Computed values

At the r2SCAN on r2SCAN+rVV10 geometries level, a surface Si atom (bonded to 4 Ni and Si, and to B of the adsorbate; 0.2 Å above the adsorbate-free surface's top heavy atom) beside intact adsorbed BCl3 on clean (010) face of orthorhombic NiSi (Pnma, shortest axis b) (θ = 0.89 nm⁻²) (remark: the thin slab distorts; the surface is metastable, as it has a lower form; at best metastable, as a reacted form is lower) shows a Bader charge of Si (ground state) of 0.70 e and a Bader charge of Si (with the core hole, counting its charge) of -0.45 e.
At the r2SCAN on r2SCAN+rVV10 geometries level, a surface Si atom (bonded to 3 Si, and to W of the adsorbate; 0.1 Å below the adsorbate-free surface's top heavy atom) beside reacted W(CO)6 (split into C5O5W (on Si) and CO (on Si)) on p(2×2) asymmetric-dimer reconstruction of clean Si(100) (θ = 0.85 nm⁻²) (remark: other products may be lower) shows a Bader charge of Si (ground state) of 0.22 e and a Bader charge of Si (with the core hole, counting its charge) of -1.09 e.
At the r2SCAN on r2SCAN+rVV10 geometries level, a Si atom (in ClHSi; bonded to H and Cl, and to 2 O of the surface) of the adsorbed product of the step O-H* + O-SiHCl2* → (O)2SiHCl* + HCl (earlier: SiHCl3 binds at O-H and loses Cl as HCl) on non-crystalline SiO$_2$ carrying 4.1 OH per nm² of surface (θ = 0.69 nm⁻²) (remark: one small patch, and a learned potential made the glass; the surface is metastable, as it has a lower form; the product may have lower forms) shows a Bader charge of Si (ground state) of 3.03 e, a Bader charge of Si (with the core hole, counting its charge) of 2.79 e and an adsorbate's gain of Bader electrons with the core hole (which overstates the charge transfer) of 0.41.
According to r2SCAN, a defect pair of oxygen replacing nitrogen and a missing nitrogen atom in beta-Si$_3$N$_4$ (P6$_3$/m) (q = 0, N sites with N–Si = 1.73 Å (×3) and N–Si = 1.73–1.74 Å (×3), respectively) (remark: the vacancy's electrons may be shared out unevenly) has a Bader charge of Si (one atom 1.3 Å from the defect's centre) of 1.71 e, a Bader charge of Si (one atom 1.9 Å from the defect's centre) of 2.26 e, a Bader charge of N (mean over 2 atoms 2.4 Å from the defect's centre) of -2.28 e, a Bader charge of Si (mean over 2 atoms 2.6 Å from the defect's centre) of 3.12 e, a Bader charge of N (mean over 2 atoms 3.2 Å from the defect's centre) of -2.30 e and a Bader charge of Si (one atom 3.3 Å from the defect's centre) of 2.14 e.
At the r2SCAN on r2SCAN+rVV10 geometries level, a Si atom (bonded to O and 3 C) of intact adsorbed SiMe3(OMe) on bare CoSi$_2$(111) slab whose topmost trilayer is Si–Co–Si (θ = 0.91 nm⁻²) shows a Bader charge of Si (ground state) of 2.87 e.
At the r2SCAN level, a defect pair of a carbon self-interstitial and oxygen in an interstitial position in 4H-SiC (4H polytype, charge +2, on the C site with 4 Si at 1.88 to 1.90 Å, atom: Si with 1 O at 1.67 Å and 3 C at 1.83 to 1.87 Å, 1.7 Å from the defect) shows a Bader charge of Si (ground state) of 2.84 e and a change in the Bader charge of Si (from the perfect crystal) of 0.11 e.
According to r2SCAN on r2SCAN+rVV10 geometries, a Si atom (bonded to 3 H and N; Si-N 1.78 Å) of intact adsorbed trisilylamine on (2×2)-O/Ru(0001) (0.25 ML, hcp hollow) (θ = 0.99 nm⁻²) (remark: at best metastable, as a reacted form is lower) has a Bader charge of Si (ground state) of 2.72 e, a Bader charge of Si (with the core hole, counting its charge) of 1.92 e and an adsorbate's gain of Bader electrons with the core hole (which overstates the charge transfer) of 0.46.